First-principles data

Crystal, Space group, Case, lab value, Theory, Calculated band gap E_g [eV]
NaSnN, R3m, -, -, HSE06+D3, 2.06
KBa₇Sb₃Te₃, No. 146, -, -, r2SCAN+rVV10, 1.45
PdGa₅Al₃O₁₄, No. 1, -, -, DD-r2SCANH with spin-orbit coupling, 3.94
Na₂(BH₄)Cl, No. 88, -, -, HSE06 hybrid DFT, 7.48
BP, No. 186, start: r²SCAN, BP (phase not stated): band gap = 2.1 eV (approximate value), GW (G0W0 from r2SCAN), 2.22
CuAl₃O₆, No. 8, -, -, HSE06 hybrid DFT, 2.49
Ag₂Nb₃O₇F₃, No. 4, -, -, r2SCAN+rVV10, 1.93
Sc₆Rh₁₆Si₇, No. 225, -, -, r2SCAN meta-GGA, 0.00
NiSn3V16O48, P1, -, -, HSE06 hybrid DFT, 2.33
ZnGeN₂, No. 21, -, "ZnGeN2 (orthorhombic, Pna21): band gap = 3.3 eV", HSE06 hybrid DFT, 2.87
ordered Ba₀.₅Sr₀.₅Zr₀.₅Ti₀.₅N₂, No. 99, -, -, HSE06 hybrid DFT, 2.05
ScB13C, Ima2, -, -, r2SCAN meta-GGA, 0.21
NH₄Mg₃AlSi₃O₁₀(OH)₂, No. 4, -, -, HSE06 hybrid DFT, 6.37
TaBO₄, No. 88, -, -, DD-RSH-CAM with spin-orbit coupling, 5.50
Li₃Ga₂N₃, No. 166, -, -, HSE06 hybrid DFT, 2.76
In2AlP3, Cmc21, -, -, HSE06 hybrid DFT, 2.28
Fe₂Ga₅N₇, No. 44, -, -, r2SCAN meta-GGA, 1.74
CaMgTeSe, No. 186, -, -, HSE06 hybrid DFT, 2.52
Pd6SiSb, Pmc21, -, -, r2SCAN meta-GGA, 0.00
Sr₂Si₅N₈, No. 62, -, "Sr2Si5N8 (Pmn21): optical gap = 4.4 eV (approximate, reflection spectrum)", HSE06 hybrid DFT, 4.52
HfZrAu2, P4mm, -, -, r2SCAN meta-GGA, 0.00
Li₂Mg₃BeIn₂Te₈, No. 81, -, -, r2SCAN+rVV10, 2.17
La₄Zn₃W₃O₁₈, No. 5, -, -, HSE06 hybrid DFT, 4.30
MgZnBeTe₃, No. 1, -, -, HSEsol, 3.01